ZnAl4GeN6 in Cm, No. 8, neutral vacant Al site (site 1 of 2), supercell of 36 atoms | DFT (r2SCAN) | mean outward shift of the defect site's first shell of neighbours: 0.250 Å | largest shift of a host atom: 0.298 Å
Pd8In2Bi in Cmmm, No. 65, Sn substitutional on In, 1 of 6 replaced | rev-vdW-DF2 (remark: doubtful: it includes the strain energy of another functional's geometry) | substitution energy: 0.25 eV
Ba3VO5 in I4/mcm, K substituting for Ba (10-fold site), 1 in 12 | r²SCAN+D3(BJ) | net spin moment of the cell: 3 μB | largest spin moment on one atom: 0.729 μB
AlBiSe, 2D sheet | hybrid DFT (HSE06) | theoretical widest gap near the Fermi level: 1.590 eV | theoretical gap between filled and empty levels: 1.590 eV
A15 V3Sn, Pd substitutional on Sn, 1 of 8 replaced | DFT (r2SCAN) | lattice constant a: 4.916 Å | mean distance from the doped site to its 12 nearest neighbours: 2.703 Å | change in volume per atom: -1.176 %
Pd2NiTe4 in C2/m, (110) surface, 7.6 Å film | DFT (r2SCAN) | surface energy: 0.37 J/m2
Sr4PbS5 in I4/mmm, No. 139, O substitutional on S (next to 6 Sr), 1 of 25 replaced | DFT (LDA) | theoretical widest gap near the Fermi level: 1.363 eV | theoretical gap between filled and empty levels: 1.363 eV
Cu2O in Cmcm, (110) surface, 13.1 Å film | hybrid DFT (HSE06) | theoretical band gap: 1.90 eV; vs experiment: bulk Cu2O (phase not stated): band gap 2.18 eV (4.2 K, direct, parity forbidden)
Hf3ZrSe5Te3 in P1, No. 1, Ti substitutional on Hf (next to 4 Se and 2 Te), 1 of 6 replaced | r²SCAN+D3(BJ) | lattice constant a: 3.802 Å | lattice constant b: 6.617 Å | lattice constant c: 13.52 Å | mean distance from the doped site to its 6 nearest neighbours: 2.669 Å | change in volume per atom: -1.648 %
La3Ti4O12 in Amm2, No. 38, neutral H interstitial, supercell of 38 atoms | hybrid DFT (HSE06) | density of states within about 0.4 eV of the Fermi level: 0.235 states/eV per atom
MgCd2Hg2Te5 in Imm2, No. 44 | hybrid DFT (HSE06) | lattice constant a: 4.636 Å | lattice constant b: 4.636 Å | lattice constant c: 32.59 Å | density: 6.109 g/cm³ | mean distance to the nearest neighbour: 2.828 Å | shortest distance between two atoms: 2.800 Å
TiNbSn4 in I4/mcm, No. 140, neutral vacant Sn site, supercell of 24 atoms | v2-sregTM | density of states within about 0.4 eV of the Fermi level: 0.680 states/eV per atom